First-principles data

PBEsol ΔSCF on r2SCAN+rVV10 geometries run on bare (100)-oriented germanium surface with asymmetric dimers in a primitive (2×2) pattern, Al atom (bonded to 2 C and Cl, and to Ge of the surface) of intact adsorbed AlMe2Cl, coverage 0.78 per nm² (remark: its lab check passed, but had no case like this; its calibration, in a metal, may not carry over; at best metastable, as a reacted form is lower) finished: Al 2p3/2 core ionization energy (relative to the vacuum level of the surface with no adsorbate, calibrated using one experimental peak) = 77.58 eV
PBEsol ΔSCF on r2SCAN+rVV10 geometries run on F-covered AlN(0001) (3 F per 4 topmost Al), surface Al atom (bonded to 3 N, and to Cl of the adsorbate; 1.8 Å below the adsorbate-free surface's top heavy atom) beside intact adsorbed AlMe2Cl, coverage 1.00 per nm² (remark: its lab check passed, but had no case like this; the slab has an unscreened polarization field; the slab's own field lowers the top's lines by roughly 0.55 eV against the substrate's; its calibration, in a metal, may not carry over; at best metastable, as a reacted form is lower; a bond of the surface opens) finished: Al 2p3/2 core ionization energy (relative to the vacuum level of the surface with no adsorbate, calibrated using one experimental peak) = 80.18 eV